First-principles data

bare Cu(100), Ti atom (in C6H18N3Ti; bonded to 3 N, and to 3 Cu of the surface) of the adsorbed product of the step Ti(NMe2)4 → Ti(NMe2)3* + NMe2*, coverage 0.99 per nm²
functional: r2SCAN+rVV10
remark: the product may have lower forms
Ti-N bond length (min): 1.90 Å
maximum Ti–N bond length: 1.99 Å
min. Ti-Cu bond length (to surface): 2.71 Å
Ti-Cu bond length to surface (max): 3.10 Å
z coordinate relative to the highest non-hydrogen atom of the slab without adsorbate: 2.3 Å